Crystal	System	Method	Remark	Lower limit of log10 of the uptake-rate ratio W(110)/HfO₂ at 150 °C	Upper estimate of log10 of the uptake rate on W(110) relative to HfO₂ at 150 °C
bare W(110) versus amorphous HfO2 with 6.7 OH per nm²	initial uptake of tetrakis(dimethylamido)hafnium after the inhibitor trimethoxy(propyl)silane (100 Pa; a full layer wherever it stays), precursor at 10 Pa	transition-state theory on optB88-vdW//r2SCAN+rVV10 (no better than guessing on published processes)	r2SCAN+rVV10 missed its lab check on sticking probabilities; first steps on ideal surfaces, not a film's selectivity; one patch of a glass that a learned potential made; the limits are for a further step that takes 1 s or no time; this approach missed its lab check on selectivity	-1.4	8.9